At the r²SCAN level, Hf6N (P-31c) shows a wavelength of the dip in R(λ) of 620 nm and a reflectance at the dip minimum of 49 %.

According to HSE06, C31H34Co3O6P3 (P1) has a theoretical lowest direct bandgap of 3.19 eV and a theoretical energy gap including spin-orbit interaction of 3.18 eV.

According to r²SCAN, Y2Ti2Ge2N (I4/mmm) has a ρλ figure of merit along the worst transport axis of 31.4 ×10⁻¹⁶ Ω m² and a spin polarisation of the current of 40 %.

According to r²SCAN, V5RhPt4 (P4/mmm) (remark: metallic, and in good metals electrons carry most of the heat) has a B/G of 1.74, a v_l of 5.42 km s⁻¹, a sound velocity v_T (shear mode) of 3.09 km s⁻¹, a mean acoustic wave velocity of 3.44 km s⁻¹, a Debye temperature (Θ_D) of 424 K and a minimum lattice thermal conductivity of 1.1 W/m-K.

At the r²SCAN level, La6GaAl (I4/mmm) shows an average Bader charge of La of 0.46 e, an average Bader charge of Ga of -1.42 e and an average Bader charge of Al of -1.36 e.

At the r²SCAN level, CaGeSi (C2/m) shows a ħω_p (intraband, unscreened) of 1.96 eV, a lowest of the three principal unscreened plasma energies of 1.69 eV, a lowest-energy plasmon of 0.64 eV, a threshold photon energy ħω_ib for interband absorption of 0.83 eV, an energy width of the transparent range above the plasmon of 0.19 eV and a solar absorptivity of the opaque material of 60 %.

According to r2SCAN+rVV10, AcAsS3 (Pna21) has a 6d orbital population per Ac atom (occupied states) of 1.7, a 5f orbital population per Ac atom (occupied states) of 0.4, a centroid of the occupied Ac 5f PDOS (E_VBM = 0) of -2.82 eV, a 4s orbital population per As atom (occupied states) of 1.8, a centroid of the occupied As 4s PDOS (E_VBM = 0) of -10.37 eV and a 4p orbital population per As atom (occupied states) of 2.7.

According to r2SCAN+U, VO2 (P1) has a C44 of 99.1 GPa, a C55 of 92.1 GPa, a C66 of 78.7 GPa, a C14 of 7.9 GPa, a C15 of -12.1 GPa and a C16 of 0.0 GPa.

According to r²SCAN, LaRu2Si2N (I4/mmm) has a bulk modulus B of 183 GPa.

According to r2SCAN+rVV10, TlAuS2 (P4/mbm) has a formation energy from the elements of -0.23 eV per atom.

At the r²SCAN level, CrMn5Co2 (I4/mmm) shows a Cr 3d partial density of states at the Fermi level per eV per Cr atom of 0.18, a Mn 3d partial density of states at the Fermi level per eV per Mn atom of 0.34 and a Co 3d partial density of states at the Fermi level per eV per Co atom of 0.11.

According to r²SCAN, Ra(BF4)Cl (Pmn21) has an average volume of radium atoms by Bader partitioning of 28.0 Å^3, an average volume of boron atoms by Bader partitioning of 1.0 Å^3, an average volume of chlorine atoms by Bader partitioning of 31.3 Å^3 and an average volume of fluorine atoms by Bader partitioning of 15.7 Å^3.

At the r2SCAN+rVV10 level, Ba2MnUTe5 (Cmc21) shows a convex hull distance ΔE_hull of 9 meV atom⁻¹, a cohesive energy of 4.35 eV per atom, a theoretical density of 6.24 g/cc and a formation energy with SOC of -1.411 eV per atom.

According to r²SCAN, BaMg3Au (Pm-3m) has a 5p orbital population per Ba atom (occupied states) of 6.0, a DOS-weighted average of E − E_F over occupied Ba 5p states of -14.34 eV, a 5d orbital population per Au atom (occupied states) of 9.8 and a DOS-weighted average of E − E_F over occupied Au 5d states of -5.29 eV.

According to r2SCAN+U, ZnMo2O4 (P1) has an average volume per atom of 11.9 Å3/atom.

According to r2SCAN shifted to the HSE06 gap, CuPtTaO6 (P42nm) has a static refractive index n(0) of 3.07, an electronic dielectric constant of 9.43, a refractive index n (λ = 589 nm) of 3.20, an optical anisotropy Δn in the long-wavelength limit of 0.040, a birefringence at 589 nm of 0.350 and a direct absorption edge (α = 1 μm⁻¹) of 1.54 eV.

According to r2SCAN+U shifted to the HSE06 gap, CoGaCr2O6 (R3) has a direct absorption edge (α = 1 μm⁻¹) of 3.63 eV, a theoretical absorption edge offset above E_g of 0.12 eV, a direct absorption edge (α = 10 μm⁻¹) of 3.79 eV, a direct optical absorption coefficient α at λ = 589 nm of 0.00 per μm and an ideal solar cell efficiency for a 0.5 μm thick absorber with direct absorption only of 0.8 %.

According to r²SCAN, Ca2FeN2 (C2/m) has a C11 of 145 GPa, a C12 of 46.1 GPa, a C13 of 28.7 GPa, a C22 of 183 GPa, a C23 of 50.3 GPa and a C33 of 168 GPa.

According to r2SCAN shifted to the HSE06 gap+SOC, Cs2RbInBi2 (Ibam) has a theoretical absorption edge offset above E_g of 0.08 eV, a direct absorption edge (α = 10 μm⁻¹) of 1.33 eV, a direct optical absorption coefficient α at λ = 589 nm of 24 per μm and an ideal solar cell efficiency for a 0.5 μm thick absorber with direct absorption only of 9.3 %.

According to r²SCAN, Zr(SeO3)2 (P21/c) has an electric field gradient V_zz at Zr of 2.24 ×10²¹ V/m², an asymmetry parameter of the electric field gradient at Zr of 0.89, a magnitude of e²qQ/h at the Zr site of 9.54 MHz, a Zr NQR frequency ν_NQR (highest line) of 2.57 MHz, an electric field gradient V_zz at Se of -36.0 ×10²¹ V/m² and an asymmetry parameter of the electric field gradient at Se of 0.07.

At the r²SCAN level, Pd3Pt2Ag (P4/mmm) shows a Pd 4d partial density of states at the Fermi level per eV per Pd atom of 1.19, a Pt 5d partial density of states at the Fermi level per eV per Pt atom of 1.48 and an Ag 4d partial density of states at the Fermi level per eV per Ag atom of 0.096.

At the r²SCAN level, Y2ZnIn3 (P63/mmc) shows an electric field gradient V_zz at Y of -3.74 ×10²¹ V/m², an asymmetry parameter of the electric field gradient at Y of 0.00, an electric field gradient V_zz at Zn of 3.91 ×10²¹ V/m², an asymmetry parameter of the electric field gradient at Zn of 0.00, a magnitude of e²qQ/h at the Zn site of 11.5 MHz and a Zn NQR frequency ν_NQR (highest line) of 3.46 MHz.

At the r²SCAN level, NbFe2Ni9 (P4/mmm) shows a nearest-neighbour Fe–Ni distance of 2.47 angstrom, a closest Ni–Ni contact distance of 2.49 angstrom and a nearest-neighbour Nb–Ni distance of 2.52 angstrom.

According to r2SCAN+rVV10, K3IrBr6 (P21/c) has a formation energy from the elements of -1.31 eV per atom.